First-principles data

PBE0@PBE predicts that KTlO2 [R-3m] has a calculated lowest direct band-gap energy E_dir of 2.899 eV. r2SCAN+SOC gives TiRuAl2 [F-43m] a calculated lowest direct band-gap energy E_dir of 0.609 eV.